Calculated properties

r2SCAN predicts that the 197Au Mössbauer spectrum of orthorhombic AuPd5Y6 [Immm] has a Mössbauer quadrupole splitting of gold of -0.07 mm/s.